Pb4Al4Sc3Y (space group Cm) by DFT-r2SCAN → lowest optical phonon at the zone centre (negative if imaginary) 57.16 cm⁻¹
InAl3P2As2 (space group Pmm2), on the lattice of GaAl3P2As2 by DFT-HSE06 → theoretical band gap 1.95 eV
indium phosphate (InPO4) (space group Cmmm), [010]–[100] shear strain: +3.6% by DFT-HSE06 → theoretical smallest direct gap 3.164 eV, energy relative to the unstrained cell 2.055 meV/atom, shear stress 1.880 GPa
C4F12P2 (space group P-1), external pressure of 1.5 GPa by DD-PBE0 → theoretical band gap 7.06 eV
VZnGa2 (space group P4/mmm) by r2SCAN+SOC → theoretical band gap 0.00 eV
Al3In2PdY3 (space group P-62m) by DFT-PBEsol → phonon-limited resistivity at 300 K 32.2 μΩ cm
orthorhombic vanadium pentoxide (space group Pmmn), +1.5% (100) biaxial strain by DFT-HSE06 → theoretical band gap 3.48 eV; vs lab value: unstrained V2O5 (Pmmn): band gap = 2.23 eV
ordered W1.5Mo0.5Ru (space group Cmmm) by DFT-HSE06 → formation energy 0.18 eV per atom
CdTe (space group R3m) by DFT-HSE06 → lattice constant a 8.034 Å, lattice constant b 4.638 Å, lattice constant c 11.70 Å, density 5.636 g/cm³, mean distance to the nearest neighbour 2.841 Å, mean distance from Cd to its 4 nearest neighbours 2.842 Å; vs lab value: CdTe (cubic, F-43m): density = 5.86 g/cm³
In3CuSb2Te2 (space group P-4m2), uniaxially strained by -3% along [100] by PET-OMAD-S (machine-learned potential) → lowest optical phonon at the zone centre (negative if imaginary) 35.49 cm⁻¹
Zr3TiAg2Cu2 (space group I4mm) by DFT-r2SCAN → density of states within about 0.4 eV of the Fermi level 0.556 states/eV per atom, highest zone-centre vibration of the computed cell 243.7 cm⁻¹, energy of mixing from Ti2AgCu and Zr2AgCu in the P4mm structure 18.22 meV/atom
CuAl2-type In2Cu by DFT-HSE06 (remark: without LO-TO splitting) → highest zone-center phonon 168 cm⁻¹